DFT results

* CsYMnCl<sub>6</sub> (P312): HSE06 calculated band gap E<sub>g</sub> 5.43 eV
* Cs<sub>6</sub>HBr<sub>5</sub> (C2/m): HSE06 calculated band gap E<sub>g</sub> 4.16 eV
* ZrSeS2 (P21/m): HSE06 calculated band gap E<sub>g</sub> 1.28 eV
* MnSc<sub>2</sub>TiO<sub>6</sub> (R3): HSE06 calculated band gap E<sub>g</sub> 3.70 eV
* K2Mn2O3 (P21/c): r2SCAN+U calculated band gap E<sub>g</sub> 1.74 eV
* La<sub>7</sub>Pd<sub>17</sub>P<sub>12</sub> (C2/m): r2SCAN calculated band gap E<sub>g</sub> 0.00 eV
* SrIn(BF<sub>4</sub>)F<sub>2</sub> (P1): HSE06 calculated band gap E<sub>g</sub> 4.43 eV
* matlockite-type PmOCl: HSE06 (remark: 4f levels left out) calculated band gap E<sub>g</sub> 6.13 eV